Relaxed structures from a DFT study of the reaction OH* + phenol → OPh* + H2O (surface group's replacement) on hydroxylated bixbyite In2O3(111), with 3.4 bridging OH per nm²

They can include metastable forms and reference structures, such as a clean host or a free molecule. Learned potentials proposed many of the starting structures, and made any amorphous part.

A slab (C6H16In48O78), relaxed in r2SCAN+rVV10 with the first 49 atoms held:
148
Lattice="14.3236 0 0 -7.1618 12.4046 0 0 0 27.5" pbc="T T F"
H 4.276 0.312 6.001
H 11.913 3.546 6
H 5.291 8.563 6
H 0.086 6.326 6.257
H -1.729 9.163 6.256
H 1.632 9.319 6.257
O 4.125 0.157 6.938
O 12.12 3.493 6.937
O 5.232 8.755 6.94
O -0.043 6.332 7.211
O 1.694 9.202 7.21
O -1.659 9.272 7.21
O 3.449 5.996 7.622
O -3.696 6.416 7.621
O 0.241 12.394 7.621
O 8.838 3.029 7.812
O 5.363 3.233 7.812
O 7.277 6.14 7.812
O 10.528 0.13 7.859
O 2.008 3.218 7.858
O 8.942 9.052 7.859
In -1.904 5.331 8.169
In 3.492 8.091 8.17
In -1.595 11.385 8.169
In 3.666 1.933 8.328
In 7.031 1.986 8.265
In 10.812 2.209 8.328
In 9.084 5.096 8.264
In 5.364 5.319 8.264
In 7 8.26 8.328
In -0.003 8.269 8.389
In 1.7 5.216 8.525
In -3.497 8.32 8.525
In 1.79 11.269 8.525
In 0.347 2.245 8.673
In -5.394 10.978 8.673
In 5.04 11.583 8.672
O 1.87 0.644 8.817
O 12.826 1.298 8.816
O 6.782 10.46 8.818
O -0.257 4.351 9.133
O 3.517 10.007 9.134
O -3.268 10.448 9.133
O 5.279 0.783 9.196
O 11.002 4.181 9.196
O 5.198 7.437 9.195
O -1.653 7.294 9.305
O 1.667 7.327 9.305
O -0.021 10.185 9.306
O 7.327 2.228 10.338
O 5.452 4.94 10.325
O 8.724 5.177 10.339
O 3.469 2.356 10.518
O 7.468 8.198 10.513
O 10.54 1.828 10.552
O 1.931 4.902 10.693
O -3.902 8.269 10.69
O 1.952 11.652 10.704
O 0.291 2.029 10.843
O -5.557 11.138 10.84
O 5.276 11.645 10.832
In 2.049 0.874 11.154
In 5.391 1.307 11.19
In 12.542 1.34 11.16
In 10.498 4.025 11.208
In 5.576 7.052 11.2
In 6.896 10.173 11.155
In -0.002 4.15 11.314
In -3.58 10.329 11.308
In 3.586 10.312 11.283
In 7.16 4.109 11.367
In 8.759 1.173 11.538
In 3.804 4.237 11.456
In 1.781 6.961 11.478
In 8.911 6.969 11.459
In -2.058 7.387 11.458
In 0.27 10.486 11.47
O -0.289 6.26 11.787
O 1.893 9.05 11.814
O -1.605 9.53 11.777
O -1.932 3.381 11.947
O 5.224 9.014 11.917
O -3.276 12.39 11.94
O 6.849 0.077 12.115
O 10.842 5.911 12.13
O 3.76 6.432 12.119
O 5.572 3.055 12.368
O 8.893 3.255 12.399
O 7.004 6.006 12.374
O 12.653 0.942 13.302
O 1.629 0.992 13.296
O 7.203 10.478 13.295
O 3.704 10.685 13.375
O 0.26 3.957 13.488
O 3.303 4.106 13.463
O 9.025 7.46 13.464
O -3.897 10.182 13.467
O 9.043 0.741 13.645
O 1.479 7.052 13.838
O -1.87 7.615 13.808
O 0.339 10.283 13.794
In -0.331 6.045 13.972
In 2.144 9.23 14.038
In -1.782 9.677 13.959
In -1.697 3.049 14.108
In 5.39 9.403 14.079
In -3.739 12.348 14.092
In 7.163 12.398 14.202
In 7.109 0.082 14.275
In 3.472 6.104 14.316
In 10.657 6.334 14.325
In 10.889 0.114 14.437
In 5.174 3.225 14.436
In 7.28 6.282 14.448
In 8.946 2.943 14.478
In 1.876 2.952 14.466
In 8.758 9.282 14.451
O 3.809 8.167 14.743
O -2.002 5.047 14.778
O -1.889 11.605 14.767
O 6.986 2.19 14.864
O 8.956 5.034 14.896
O 5.443 5.278 14.89
O 3.65 1.853 15.028
O 10.878 2.215 15.028
O 6.93 8.296 15.036
O 0.015 1.946 15.395
O -5.489 11.414 15.389
O 5.511 11.45 15.375
O 2.149 4.807 15.691
O -4.1 8.125 15.695
O 2.584 10.975 15.737
H -0.132 1.951 16.347
H 5.493 11.307 16.327
H -5.403 11.544 16.34
H 8.752 0.884 16.548
C 1.513 11.136 16.489
H 2.307 4.788 16.639
H -4.244 7.979 16.634
C 8.162 0.008 16.805
H 1.196 9.023 16.768
C 0.796 10.016 16.967
C 6.988 0.151 17.553
C -0.366 10.173 17.698
H 6.621 1.149 17.76
H -0.894 9.292 18.047
C -0.868 11.443 17.991
H -1.787 11.555 18.55
